Simulation summary

| formula | system | theory | remark | result |
|---|---|---|---|---|
| N₂ on clean Ru(0001) | adsorbed without dissociation, 0.99/nm² | RPBE | - | shortest bond from adsorbate N to surface Ru 1.99 Å |
| adsorbed NH₃ on clean RuO₂(110) | adsorbed without dissociation, 0.85/nm² | r2SCAN+rVV10 | the slab's magnetism is unchecked; the slab's magnetism is probably much exaggerated | shortest bond from adsorbate N to surface Ru 2.14 Å; shortest hydrogen bond (N-H···O, from the adsorbate's H to the acceptor) 2.28 Å; largest change in N-H bond length on adsorption 0.008 Å |